Calculated properties

crystal & system & functional & remark & result \\
\hline
(010) 180° domain wall in orthorhombic Pca21 ZrO2 & with the tetragonal pattern reversed and the polar layers shifted by half a cell, strained across the polar axis by +3% along a and 0% along b & r2SCAN+rVV10 & not checked against measurements & wall energy 286.2 mJ/m²; barrier for the whole wall to move one step (with oxygen staying in its cation tetrahedron) 333.6 mJ/m²; change in polarization across the wall (with oxygen staying in its cation tetrahedron) 93.2 μC/cm²; expansion across the wall 5 pm \\
(010) 180° domain wall in orthorhombic Pca21 Hf0.5Zr0.5O2 & with the tetragonal pattern kept and the polar layers shifted by half a cell, cations ordered in planes that alternate along b & GGA-PBEsol & not checked against measurements & wall energy 323.3 mJ/m²; barrier for the whole wall to move one step (with oxygen staying in its cation tetrahedron) 78.3 mJ/m²; change in polarization across the wall (with oxygen staying in its cation tetrahedron) 109.1 μC/cm² \\
(010) 180° domain wall in orthorhombic Pca21 HfO2 & tetragonal mode keeps its sign, polar-layer registry maintained, lattice strain of 0% in a and +3% in b, normal to the polar direction & LDA on r2SCAN+rVV10 geometries & not checked against measurements & wall energy 369.1 mJ/m² \\